Computed values

Within r2SCAN molecular dynamics, the recoil ejection of In from the surface of bare bixbyite In2O3(111) (kick 25° from the outward normal at a random open azimuth to the In atom, which has 5 In-O bonds to the surface and lies 0.87 Å below the highest atom, 1.78 nm² cell at 0 K, one trajectory after a recoil of 17.47 eV) is found to have a backward pull on the In atom 11.42 fs into the trajectory of 2.70 eV/Å, a backward pull on the In atom 22.16 fs into the trajectory of 3.20 eV/Å, a backward pull on the In atom 33.76 fs into the trajectory of 2.37 eV/Å, a backward pull on the In atom 46.1 fs into the trajectory of 2.79 eV/Å, a backward pull on the In atom 59.28 fs into the trajectory of 3.41 eV/Å and a backward pull on the In atom 73.63 fs into the trajectory of 1.57 eV/Å.